PET-OMAD-S (machine-learned potential) predicts that La2Zn4Ge2CN (space group C2/m, no. 12) has a formation energy of -0.3 eV per atom.
optB88-vdW gives a zinc atom occupying an indium lattice site (Zn_In) in ordered In0.5Al0.5Bi (space group I-42d, no. 122) (1 in 8) (remark: doubtful: it includes the strain energy of another functional's geometry) a ΔE_sub of 0.2 eV.
DFT-HSE06 gives a (001)-oriented surface of LiLaGe2 (space group Pnma, no. 62) (5.4 Å film) (remark: doubtful: this k-mesh is coarse for a metal) an electron affinity (EA) of 2.9 eV.
DFT-HSE06 gives Mg2Pd3Sn3 (space group P6_3/mcm, no. 193) a theoretical band-gap energy of 0.0 eV.